Simulation summary

IrO$_2$ (P4$_2$/mnm, No. 136), substitutional molybdenum impurity at the iridium site
functional: DFT (r2SCAN)
remark: not checked against measurements
dissolution energy of Mo with elemental bulk Mo and Ir as reference states: -3.39 eV

TaC (Fm$\bar{3}$m, No. 225), helium in an interstitial position, lowest-energy site, He coordinated by 4 C and 4 Ta, relative to He gas
functional: RPBE on rescaled r2SCAN geometries
remark: not checked against measurements
solution energy E$_{sol}$ excluding zero-point energy: 6.08 eV
ZPE-corrected solution energy (ZPE from r2SCAN): 6.22 eV